First-principles data

Si: the Si(001) surface with 1 Ge, 4 O and 1 H added, and 1 Si removed, structure 9eb807
functional: PBEsol
energy relative to the starting structure: -4.69 eV